* CsTl2TaSe4 in I-42m: PET-OMat-S (machine-learned potential) (remark: without LO-TO splitting) highest phonon wavenumber at q = 0 (without LO–TO splitting) 265 cm-1
* Rb2ZnSnTe4 in I-42m: PET-OMAD-S+D3(BJ) (machine-learned potential) (remark: without LO-TO splitting) highest phonon wavenumber at q = 0 (without LO–TO splitting) 203 cm-1
* CrCo2Ni9 in P4/mmm: DFT-PBEsol (remark: without LO-TO splitting) highest phonon wavenumber at q = 0 (without LO–TO splitting) 290 cm-1
* PtCoO2 delafossite: DFT-PBEsol (remark: without LO-TO splitting) highest phonon wavenumber at q = 0 (without LO–TO splitting) 711 cm-1; vs observed: highest zone-centre phonon = 728 cm⁻¹ (delafossite, A1g, highest of Raman-active modes only, Raman scattering)
* Pd6Mn5Fe in C2/m: MACE-MPA-0 (machine-learned potential) (remark: not the ground state; without LO-TO splitting) highest phonon wavenumber at q = 0 (without LO–TO splitting) 214 cm-1
* NiCo6Pt in P-6m2: MACE-MPA-0 (machine-learned potential) (remark: without LO-TO splitting) highest phonon wavenumber at q = 0 (without LO–TO splitting) 249 cm-1
* TaW2Mo3 in I4/mmm: DFT-PBEsol (remark: without LO-TO splitting) highest phonon wavenumber at q = 0 (without LO–TO splitting) 262 cm-1
* C4H8N10O8 in P-1, at 3 GPa: rVV10 (remark: without LO-TO splitting) highest phonon wavenumber at q = 0 (without LO–TO splitting) 3358 cm-1